FeCo7 [Pmmm] was studied in PET-OMat-S (machine-learned potential), where its bulk modulus equals 173 GPa.